DFT results

According to HSE06, vanadium (V, which isn't a vacancy) on Ge's site in rutile GeO2 (P42/mnm) (charge 0, spin 1/2, about D2h symmetry, nucleus: Ge with 6 O at 1.87 to 1.92 Å, 2.89 Å from the atom with the most spin, mean of 2 alike) has a nuclear quadrupole coupling constant CQ of ⁷³Ge of -19.0 MHz, a η of 0.89, a local spin population from Voronoi analysis of 0.009 electrons, an integrated s spin density inside the atomic PAW sphere of 0.007 electrons and a p-orbital spin population in the atom's PAW sphere of 0.004 electrons.